Calculated properties

Crystal & Case & Functional & Remark & C_Q (e²qQ/h) of ¹⁷O [MHz] \\
\hline
amorphous InGaZnO4 & O atom (bonded to 1 In and 2 Ga; 2.91 Å from the defect) at interstitial H (charge -1; as H on metal; nearest metals In at 1.8 Å, In at 2.0 Å, Ga at 3.0 Å, Ga at 3.0 Å and In at 3.1 Å) & HSE06 on r2SCAN geometries & such values missed their lab check; a learned potential made the glass; usually not the lowest form at this charge; includes a lasting rearrangement of the glass & 4.67 \\